Computed values

r²SCAN run on CaZnSb2 (I4/mmm) finished: elastic tensor component C44 = 16.27 GPa, Poisson's ratio (Voigt–Reuss–Hill average) = 0.266, speed of sound (longitudinal, polycrystalline) = 3.712 km s⁻¹, S-wave velocity of the polycrystalline material = 2.095 km s⁻¹, Debye temperature derived from elastic moduli = 234.7 K
SevenNet-l3i5 (machine-learned potential) run on BaVF6 (R-3m) finished: elastic tensor component C44 = 10.57 GPa, Poisson's ratio (Voigt–Reuss–Hill average) = 0.349, speed of sound (longitudinal, polycrystalline) = 4.132 km s⁻¹, S-wave velocity of the polycrystalline material = 1.989 km s⁻¹, Debye temperature derived from elastic moduli = 270.4 K
PET-OMat-S (machine-learned potential) run on CsRbCa2P2 (P4mm, no. 99) finished: elastic tensor component C44 = 5.94 GPa, Poisson's ratio (Voigt–Reuss–Hill average) = 0.290, speed of sound (longitudinal, polycrystalline) = 3.546 km s⁻¹, S-wave velocity of the polycrystalline material = 1.928 km s⁻¹, Debye temperature derived from elastic moduli = 196.7 K
PET-OMat-S (machine-learned potential) run on Fe2Ni12GaGe (I4/mmm, no. 139) finished: elastic tensor component C44 = 117.4 GPa, Poisson's ratio (Voigt–Reuss–Hill average) = 0.296, speed of sound (longitudinal, polycrystalline) = 5.797 km s⁻¹, S-wave velocity of the polycrystalline material = 3.120 km s⁻¹, Debye temperature derived from elastic moduli = 463.6 K
SevenNet-l3i5 (machine-learned potential) run on Ni4Ag (I4/m) finished: elastic tensor component C44 = 86.87 GPa, Poisson's ratio (Voigt–Reuss–Hill average) = 0.355, speed of sound (longitudinal, polycrystalline) = 5.306 km s⁻¹, S-wave velocity of the polycrystalline material = 2.513 km s⁻¹, Debye temperature derived from elastic moduli = 365.5 K
SevenNet-0 (machine-learned potential) run on Cd3Zn3S2Se4 (P3m1) finished: elastic tensor component C44 = 13.67 GPa, Poisson's ratio (Voigt–Reuss–Hill average) = 0.360, speed of sound (longitudinal, polycrystalline) = 3.819 km s⁻¹, S-wave velocity of the polycrystalline material = 1.785 km s⁻¹, Debye temperature derived from elastic moduli = 203.3 K
r²SCAN run on HfNb2N (P4/nmm, no. 129) finished: elastic tensor component C44 = 45.31 GPa, Poisson's ratio (Voigt–Reuss–Hill average) = 0.368, speed of sound (longitudinal, polycrystalline) = 5.228 km s⁻¹, S-wave velocity of the polycrystalline material = 2.390 km s⁻¹, Debye temperature derived from elastic moduli = 324.5 K
SevenNet-0 (machine-learned potential) run on NdCuPb (P63/mmc, no. 194) (remark: not the ground state) finished: elastic tensor component C44 = 20.04 GPa, Poisson's ratio (Voigt–Reuss–Hill average) = 0.367, speed of sound (longitudinal, polycrystalline) = 3.034 km s⁻¹, S-wave velocity of the polycrystalline material = 1.389 km s⁻¹, Debye temperature derived from elastic moduli = 160.1 K